Computed values

CaScO(BO3) in #62
functional: DFT (r2SCAN)
static k value: 13.1

AgPF6 in #166
functional: r²SCAN+rVV10
remark: has imaginary modes; without LO-TO splitting
highest-frequency Γ mode without LO–TO splitting: 792 cm^-1

Cs2CdBr4 in Pnma
functional: r²SCAN+rVV10
mean onsite force constant of the cesium atoms: 22 N/m
mean onsite force constant of the cadmium atoms: 112 N/m
mean onsite force constant of the bromine atoms: 49 N/m

AlN in R3m, electrons
functional: HSE06 with spin–orbit coupling
thermoelectric power at 300 K and a carrier density of 1e+18 cm⁻³: -488 uV/K
thermoelectric power at 300 K and a carrier density of 1e+19 cm⁻³: -293 uV/K
thermoelectric power at 300 K and a carrier density of 1e+20 cm⁻³: -120 uV/K
thermoelectric power at 300 K and a carrier density of 1e+21 cm⁻³: -27 uV/K

Ca5As3F in #140, hole carriers
functional: HSE06 with spin–orbit coupling
thermoelectric power at 300 K and a carrier density of 1e+18 cm⁻³: 393 uV/K
thermoelectric power at 300 K and a carrier density of 1e+19 cm⁻³: 207 uV/K
thermoelectric power at 300 K and a carrier density of 1e+20 cm⁻³: 89 uV/K
thermoelectric power at 300 K and a carrier density of 1e+21 cm⁻³: 34 uV/K

Ba3Cu3Sc4O12 in #140
functional: r²SCAN and HSE06
strongest IR peak position: 447 cm^-1
IR intensity of the most intense mode: 3070 km/mol
total intensity of the IR-active modes: 18876 km/mol
highest LO frequency of the IR-active modes: 703 cm^-1

ZnIn2SnAs4 in #121
functional: r²SCAN with spin–orbit coupling
remark: The undoped crystal's own electrons and holes change the coefficient by 10 μV/K or more up to 10¹⁸ per cm³ at 300 K, up to 10¹⁹ at 600 K and up to 10¹⁹ at 900 K, and the second set's often at heavier doping and lower temperature too. Those values, of which some even have their sign reversed, hang on the gap, and on giving electrons and holes the same relaxation time. r2SCAN usually makes a gap too narrow. HSE06 gives these bands a gap of 0.49 eV
intrinsic charge-carrier density (n_i, 300 K): 5.2e+16 cm⁻³
intrinsic charge-carrier density (n_i, 600 K): 6.6e+17 cm⁻³
intrinsic charge-carrier density (n_i, 900 K): 2.4e+18 cm⁻³

MgTiN2 in #62, at 300 K
functional: DFT (r2SCAN)
median phonon MFP for thermal transport: 87 nm
v_median of heat-carrying phonons: 4.9 km s⁻¹
median τ_ph (heat carriers): 19 ps